Computed values

| compound | space group | method | result |
|---|---|---|---|
| Ir2PdZn4 | I4/mmm | DFT-LDA | N(E) within ~0.2 eV of EF 0.197 states/eV per atom |
| Ga2BP3 | Imm2 | ωB97X | calculated VBM–CBM gap 6.20 eV |